Compound & Case & Method & Remark & Result \\
\hline
O-site N in amorphous In-Ga mixed oxide ([In]:[Ga] = 3:1) & oxygen site, original nearest neighbors: Ga 1.93 Å, In 2.14 Å, In 2.16 Å, In 2.27 Å & DFT-HSE06 & a learned potential made the glass; not checked against measurements, and a related check on crystals missed; a single hole may be bound too weakly; one site in one model & donor ionization energy (+1/0) 0.17 eV; transition level ε(0/−1) measured down from the CBM 1.03 eV; transition level ε(+1/0) measured from the VBM 2.12 eV; acceptor ionization energy (0/−1) 1.26 eV \\
nitrogen substituting for oxygen in amorphous indium gallium zinc oxide (In:Ga:Zn = 2:3:1) & O site whose first coordination shell was Ga, Ga, Zn and In at 1.88, 2.02, 2.12 and 2.22 Å, respectively & DFT-HSE06 & a learned potential made the glass; not checked against measurements, and a related check on crystals missed; a single hole may be bound too weakly; one site in one model & donor ionization energy (+1/0) 1.36 eV; transition level ε(0/−1) measured down from the CBM 1.30 eV; transition level ε(+1/0) measured from the VBM 1.38 eV; acceptor ionization energy (0/−1) 1.43 eV \\
vacant O site in amorphous In–Ga–Zn oxide (In:Ga:Zn = 1:2:1) & site-averaged, N = 4, O-site neighbors: 1 In, 1 Ga, 1 Zn & DFT-HSE06 & a learned potential made the glass; not checked against measurements; the RPA puts such levels lower in energy & transition level ε(+2/0) measured down from the CBM 0.41 eV; +2/0 transition level below the conduction band, with both charges kept at one site 0.41 eV \\
O-site Cl in amorphous In-Ga mixed oxide ([In]:[Ga] = 1:1) & at an O site with original Ga–O bond lengths of 1.85, 1.88 and 2.04 Å & HSE06 (relaxed in HSE06) & a learned potential made the glass; not checked against measurements; one site in one model; the ion has left its site, so it's more like an interstitial near a neutral vacancy; includes a lasting rearrangement of the glass & transition level ε(+1/−1) measured down from the CBM -0.85 eV \\
O-site N in amorphous Ga-Zn mixed oxide ([Ga]:[Zn] = 1:1) & oxygen site, original nearest neighbors: Ga 1.83 Å, Zn 1.97 Å, Zn 2.07 Å, Zn 2.31 Å & HSE06 (relaxed in HSE06) & a learned potential made the glass; not checked against measurements, and a related check on crystals missed; one site in one model & donor ionization energy (+1/0) 1.44 eV; transition level ε(0/−1) measured down from the CBM 1.19 eV; transition level ε(+1/−1) measured from the VBM 1.55 eV; transition level ε(+1/0) measured from the VBM 1.43 eV; acceptor ionization energy (0/−1) 1.68 eV \\
interstitial O2 in amorphous Ga-Zn-O (Ga:Zn = 1:2) & void-adjacent site whose q = 0 configuration is triplet O2 with neither O metal-bound & HSE06 (relaxed in HSE06) & a learned potential made the glass; not checked against measurements, and a related check on crystals missed; one site in one model; includes a lasting rearrangement of the glass & transition level ε(0/−2) measured down from the CBM 0.61 eV; transition level ε(0/−1) measured down from the CBM 0.74 eV; transition level ε(−1/−2) measured down from the CBM 0.48 eV \\
interstitial H in amorphous Ga-Zn oxide (Ga:Zn = 1:5) & 150-atom sample no. 2 & DFT-HSE06 & a learned potential made the glass; not checked against measurements; the RPA puts such levels lower in energy & depth of the (+1/-1) level below the conduction band edge with each charge state at its most stable site and only the hydride counted at -1 -0.35 eV; CTL (+1/-1) depth from the CBM, most stable site at each charge -0.35 eV \\
Cl_O in low-density a-InGaZnO4 (5.53 g/cm³) & O site, original bond lengths Ga–O 1.86 Å, Zn–O 1.94 Å, In–O 2.32 and 2.40 Å & DFT-r2SCAN & a learned potential made the glass; not checked against measurements; one site in one model; in a larger cell the conduction band may take its electrons; the ion has left its site, so it's more like an interstitial near a neutral vacancy; includes a lasting rearrangement of the glass; a lower form of another sort isn't counted & transition level ε(+1/−1) measured down from the CBM -0.41 eV \\